Calculated properties

[a mean-field microkinetic model on rev-vdW-DF2 (worse than guessing on published processes)] thermal ALD of Rh on Rh(111) from [RhCl(CO)2]2, then O3, doses: 10 Pa for 2 s then 100 Pa for 10 s, with 5 s purges (remark: this model missed its lab check; the model has no sink for the precursor's carbon, so any that stays limits growth; no growth of Rh, with solid RhO2 favoured; that may be false, as this functional puts deposition too far uphill): net growth per cycle (GPC) of Rh at 200 °C = 0.00 atoms/nm²